First-principles data

(10$\bar{1}$4)-oriented Ba$_2$CuO$_2$Cl surface (R$\bar{3}$m) by r²SCAN+rVV10 -> surface energy 0.52 J m⁻²
NiSeO$_4$ (nickel(II) selenate) (Cmcm), (011) slab by r²SCAN+U+rVV10 -> surface energy 0.82 J m⁻²
(010)-oriented YIrCd$_2$ surface (Cmcm) by DFT (r2SCAN) -> surface energy 1.03 J m⁻²
(010)-oriented Ba$_2$Ge$_2$Te$_5$ surface (Pna2$_1$) by r²SCAN+rVV10 -> surface energy 0.46 J m⁻²
(100)-oriented Rh$_4$Pt$_5$ surface (I4/mmm) by DFT (r2SCAN) -> surface energy 2.26 J m⁻²
AgSn2Sb3 (Cc), (100) surface by DFT (r2SCAN) -> surface energy 0.47 J m⁻²
(110)-oriented Hf$_3$Cu$_4$ surface (I4/mmm) by DFT (r2SCAN) -> surface energy 1.83 J m⁻²
(121)-oriented LiScSiO$_4$ surface (Pnma) by DFT (r2SCAN) -> surface energy 1.27 J m⁻²